First-principles data

Au1 Pt1 W1 in P4/nmm, tetragonal | PBEsol | theoretical E_gap 0.00 eV
Cu1 Rb2 S4 Ta1 in Fddd, orthorhombic, (100) slab, 5.5 Å thick layer | HSE06 | theoretical E_gap 1.49 eV